## K2Sb2Te3 [R-3m], (10-14) surface
r²SCAN+rVV10 results
remark: perhaps lowered by a distortion
surface energy per unit area: 0.03 J/m²

## (001)-oriented tetragonal AuAs₃ surface [I-42d, tetragonal]
r²SCAN+rVV10 results
surface energy per unit area: 0.49 J/m²

## (0001)-oriented rhombohedral Ir₂GaLaBa₃O₁₂ surface [R3m, rhombohedral]
r2SCAN meta-GGA results
remark: may be polar
surface energy per unit area: 0.53 J/m²

## (201)-oriented monoclinic Fe₄Mn₃CrTi₃Zr surface [Cm, monoclinic]
r2SCAN meta-GGA results
surface energy per unit area: 2.42 J/m²

## (110)-oriented orthorhombic HfTh₂O₆ surface [Pbcn, orthorhombic]
r2SCAN meta-GGA results
surface energy per unit area: 1.30 J/m²

## (011)-oriented orthorhombic BiZnNa surface [Pnma, orthorhombic]
r²SCAN+rVV10 results
surface energy per unit area: 0.51 J/m²

## (10-12)-oriented hexagonal Mo₃NiLi₂N₆ surface [P6₃22, hexagonal]
r2SCAN meta-GGA results
surface energy per unit area: 1.80 J/m²

## Cu3Pt2AlIr6S16 [I-42m], (112) surface
r2SCAN meta-GGA results
remark: may be polar
surface energy per unit area: 1.00 J/m²

## (11-22)-oriented hexagonal Fe₄WNb surface [P6₃mc, hexagonal]
r2SCAN meta-GGA results
surface energy per unit area: 2.77 J/m²

## (111)-oriented R-niobium(V) oxide surface [C2/m, monoclinic]
r2SCAN meta-GGA results
surface energy per unit area: 0.81 J/m²

## (010)-oriented triclinic Fe₅Mn₂ surface [P-1, triclinic]
r2SCAN meta-GGA results
surface energy per unit area: 2.12 J/m²

## (001)-oriented monoclinic Al₄FeNaO₈ surface [P2/m, monoclinic]
r²SCAN+U results
remark: perhaps lowered by a distortion
surface energy per unit area: 1.12 J/m²